PBE run on YSbTe [P4/nmm] finished: density = 6.59 g/cm³, formation energy with respect to competing phases = -50 meV atom⁻¹, atomization energy per atom = 4.22 eV/atom, total density of states (TDOS) at EF = 0.257 per eV per atom